First-principles data

compound, symmetry, case, method, remark, result
α-Al2O3, R-3c, "Si-Ge pair (Si(Al)–Ge(Al)), ground-state structure at each charge state q", r²SCAN, not checked against measurements, lowest principal value of the elastic dipole (positive if it expands the crystal) (charge 0) 10.3 eV; middle principal value of the elastic dipole (positive if it expands the crystal) (charge 0) 15.6 eV; highest principal value of the elastic dipole (positive if it expands the crystal) (charge 0) 15.6 eV
surface reaction CHCCHCHCO_ads → CHCHCCH_ads + CO_ads over Pt(111), -, -, rev-vdW-DF2, not checked against measurements, reaction energy (each species adsorbed separately) -0.47 eV
CH3OH* on dmbd-precovered Ru(0001) (1.3 dmbd/nm²), -, "1.59 nm² cell, dmbd: 2,3-dimethylbutadiene", r²SCAN+rVV10//rev-vdW-DF2, the same calculation in rev-vdW-DF2 missed its lab check on clean surfaces; the clean surface's cell may differ in width, change in adsorption energy from the clean surface (positive if weaker) 0.14 eV
a-In-Zn-O (cation ratio In:Zn = 2:1), -, "O atom (bonded to 3 In; to 4 In without the defect; 2.74 Å from the defect) at an O vacancy (charge 0; the missing O was bonded to 3 In; nearest metals In at 1.3 Å, In at 1.7 Å, In at 3.4 Å, Zn at 3.5 Å and In at 3.5 Å)", HSE06 on r²SCAN geometries, such values missed their lab check; a learned potential made the glass; the structure isn't a minimum in HSE06; it may ionize in a larger cell; includes a lasting rearrangement of the glass, quadrupole coupling C_Q of ¹⁷O 5.15 MHz
insertion reaction SnCl2 + SiCl2 → Sn(SiCl3)Cl in the gas phase, -, -, ωB97M-V//ωB97X-D3(BJ), -, reaction enthalpy at 298 K -97.5 kJ/mol; Gibbs energy of reaction at 100 °C and 1 bar -37.2 kJ/mol; Gibbs energy of reaction at 200 °C and 1 bar -19.9 kJ/mol; Gibbs energy of reaction at 300 °C and 1 bar -2.6 kJ/mol; Gibbs energy of reaction at 400 °C and 1 bar 14.6 kJ/mol
Ti vacancy in a stack of amorphous HfO2 between TiN(001) electrodes with 5.2 more O per nm², -, "depth in electrode 4.3 Å (from interface 1), coordination 6 N, sheet density 8.6×10¹³ cm⁻²", HSE, one site in one model; only its sign was checked against measurements, shift of the electron barrier (positive if the effective work function rises) 0.05 eV
"amorphous multicomponent oxide with In, Ga and Zn cations in a mole ratio of 2:1:3", -, "O atom (bonded to 2 In, 1 Ga and 1 Zn; 3.31 Å from the defect) at an O vacancy (charge +2; the missing O was bonded to 1 Ga and 2 Zn; nearest metals Zn at 2.0 Å, Ga at 2.4 Å, Zn at 2.7 Å, Zn at 2.8 Å and Ga at 3.3 Å)", LAK on r²SCAN geometries, such values missed their lab check; a learned potential made the glass; includes a lasting rearrangement of the glass, quadrupole coupling C_Q of ¹⁷O 2.71 MHz
molybdenum vacancy on the molybdenum/silicon-terminated (110) face of MoSi2 in the C11b structure, -, unreconstructed surface, r²SCAN + transition-state theory with r²SCAN vibrations, this method missed its lab check on pure metals' adatoms; a lower path may exist; uses lower magnetic states in which it wasn't relaxed; this ideal face wouldn't be stable in equilibrium, log10 of the defect's own diffusion coefficient in cm²/s at 300 °C (along [-110]) -21.8
zinc-blende GaAs, -, "O-N pair (O(As)–N(As)), charge 0, spin 1/2, about Cs symmetry, nucleus: N with 4 Ga at 2.03 to 2.07 Å, part of the defect, 2.07 Å from the atom with the most spin", r²SCAN on HSE06 geometries, this charge is never the stable one; in a test radical the isotropic part was over 25% off the all-electron value, isotropic ¹⁴N hyperfine coupling a 36.3 MHz; axial ¹⁴N hyperfine coupling b (A∥ = a + 2b) 3.73 MHz
anatase TiO2, I4_1/amd, Ag incorporated on the Ti sublattice, HSE, a further charge may be stable, highest stable charge 2 e
4H-SiC, -, "Ni interstitial, 4H polytype, charge +1, 1 unpaired electron(s)", HSE, "rough, as its electronic state depends on the k-points", distance from Ni to Si (the 4th to 5th nearest Si) 2.33 Å; stretching force constant between Ni and Si (the 4th to 5th nearest Si) 4.9 eV/Å²; distance from Ni to Si (the 6th nearest Si) 2.36 Å; stretching force constant between Ni and Si (the 6th nearest Si) 4.4 eV/Å²
cubic indium phosphide (InP), F-43m, "Se_P at the P core of the 30° Shockley partial dislocation, Burgers vector 1/6⟨112⟩, line along ⟨110⟩, glide plane (111), core structure: glide set, with its core atoms paired along the line, one defect per 16.7 Å of line", HSE06 on r²SCAN geometries, "the same calculation in r2SCAN missed its lab check in Si; includes the potential of a charged line, which depends on the cell", "binding energy to the dislocation (positive if they attract, Fermi level 0.55 eV above the valence band) -0.04 eV; binding energy to the dislocation (positive if they attract, Fermi level 1.29 eV above the valence band) 1.06 eV"